First-principles data

[DFT-HSE06] ordered Sr0.5Ca0.5B2C2 (P4/mcc, tetragonal): calculated band-gap energy = 1.0 eV
[DD-r²SCANH] KFeF6 (R-3), on the lattice of KOsF6 (remark: doubtful: the result may have an error that comes from the set-up or the analysis): 50th-percentile optical transition energy = 9.716 eV
[DFT-PBEsol] rutile magnesium fluoride (P42/mnm, tetragonal), under biaxial strain of -3% in the (001) plane, other dimensions fixed: calculated direct band gap = 7.293 eV [experimental value: unstrained MgF2 (P42/mnm): optical gap = 11.8 eV (single crystal)]
[DFT-r2SCAN] Ga5Sb3Se3 (Pmm2): mean atomic volume = 28 Å3/atom